Task: estimate the optB88-vdW result for a substitutional P impurity at the O site (PO) (3-fold site) in ordered Hf0.75Ti0.25O2 [P-43m] (1 of 16 replaced).
Answer: cell spin magnetic moment 0.999 μ_B and maximum site-projected spin moment 0.276 μ_B

Task: estimate the DFT-PBEsol result for a neutral S vacancy defect (VS) (site 1 of 2) in CaLa5S8 [I-4] (relative to the pure elements, supercell of 28 atoms).
Answer: defect formation enthalpy ΔH_f 4.02 eV

Q: What does DFT-r2SCAN give for a neutral Pb vacancy defect (VPb) (site 1 of 3) in ordered PbSe0.25Te0.75 [Pmmm] (relative to the pure elements, supercell of 32 atoms) (remark: doubtful)?
A: The defect formation enthalpy ΔH_f is 2.37 eV.

Q: What does DFT-r2SCAN give for a neutral Rh interstitial (Rh_i) in ZrRhAl5 [P4/mmm] (28-atom supercell)?
A: The density of electronic states g(E) within roughly 0.4 eV on either side of the Fermi level is 0.275 states/eV per atom.

Q: What does EV93 give for a substitutional P impurity at the O site (PO) in strontium zinc oxide [R-3m] (1 of 14 replaced)?
A: The cell spin magnetic moment is 0.999 μ_B and the maximum site-projected spin moment is 0.326 μ_B.

Task: estimate the DFT (LDA) result for ScBiSb2S6 [Cm].
Answer: CBM effective mass 0.49 mₑ

Task: estimate the DFT-r2SCAN result for Li substituting for Hg in Cd5HgS3Se3 [P3m1] (1 in 4) (remark: doubtful: the moment doesn't fit the electron count, so bands are partly filled on this k-mesh).
Answer: calculated largest gap near E_F 0.913 eV and calculated highest occupied to lowest unoccupied eigenvalue gap 0.000 eV

Task: estimate the DFT-r2SCAN result for the (110) facet of MgPtAgGa [F-43m] (4.5 Å thick) (remark: doubtful).
Answer: density of electronic states g(E) within roughly 0.2 eV on either side of the Fermi level 0.529 states/eV per atom

Q: What does DFT-PBEsol give for the (010) facet of η-AuSn4 [Ccce] (11.8 Å thick)?
A: The surface energy σ is 0.45 J/m^2.

Q: What does PET-MAD-S 1.6+D3(BJ) (machine-learned potential) give for a substitutional Si impurity at the Ge site (SiGe) in chalcopyrite magnesium germanium arsenide (1 of 8 replaced)?
A: The substitution energy is -0.28 eV.

Task: estimate the DFT-PBEsol result for neutral interstitial F (F_i) in Rb2NaRhBr6 [P-3m1] (relative to the pure elements, supercell of 30 atoms).
Answer: defect formation enthalpy ΔH_f -1.12 eV

Q: What does DFT-HSE06 give for Ag substituting for Ga in Ta2GaC MAX phase [P63/mmc] (1 in 8)?
A: The substitution energy is 1.25 eV.

Task: estimate the DFT-r2SCAN result for the (10-10) facet of BaSr2Ag6 [P6/mmm] (21.4 Å thick).
Answer: surface energy σ 0.73 J/m^2

Q: What does DFT-PBEsol give for a two-dimensional (2D) nanosheet of ordered Hf0.25Zr0.75S2 [P2/m] (1 layer thick)?
A: The directional harmonic mean hole mass ⟨1/m_h*⟩⁻¹ is 0.245 mₑ.

Q: What does DFT (LDA) give for a two-dimensional (2D) nanosheet of antimony telluride?
A: The electron affinity (EA) is 4.49 eV.

Task: estimate the DFT-HSE06 result for Ba2NiF6 [P-3m1].
Answer: E_f -3.51 eV atom⁻¹

Task: estimate the DFT-r2SCAN result for the (10-11) facet of AuAg4 [R-3m] (7.4 Å thick).
Answer: density of electronic states g(E) within roughly 0.2 eV on either side of the Fermi level 0.259 states/eV per atom

Q: What does vdW-DF give for a substitutional P impurity at the N site (PN) (next to 1 Nb and 5 Ti) in Ti4Nb3C3N4 [I4mm] (x_P = 12.5%)?
A: The density of electronic states g(E) within roughly 0.4 eV on either side of the Fermi level is 0.425 states/eV per atom.

Q: What does r2SCAN+D3(BJ) give for HfZr3S4Se4 [P3]?
A: The calculated largest gap near E_F is 0.909 eV and the calculated highest occupied to lowest unoccupied eigenvalue gap is 0.909 eV.

Q: What does PET-OMat-S (machine-learned potential) give for neutral antisite Co on the S sublattice (CoS) in CoTeS2 [R-3m] (relative to the pure elements, supercell of 28 atoms)?
A: The defect formation enthalpy ΔH_f is 2.01 eV.

Task: estimate the HSE06+BSE result for a two-dimensional (2D) nanosheet of SbTeCl [P3m1] (number of layers: 2).
Answer: ground-state direct-exciton binding energy 0.299 eV and excitation energy of the lowest-lying bright excitonic state 1.043 eV

Task: estimate the DFT-HSE06 result for the (010) facet of ordered Ga0.5Al0.5As0.5Sb0.5 [Pmm2] (6.3 Å thick).
Answer: calculated E_g 0.45 eV

Q: What does DFT-PBEsol give for neutral interstitial Kr (Kr_i) in ordered Ba0.5Ca0.5 [R-3m] (32-atom supercell, Ca-rich conditions)?
A: The defect formation enthalpy ΔH_f is 1.83 eV.

As measured, InP (phase not stated) has an ionisation energy of 5.69 eV (photothreshold).
Q: What does vdW-DF3-opt2 give for the (001) surface of InP [P42/mnm] (18.7 Å film)?
A: The E_vac − E_VBM is 5.30 eV.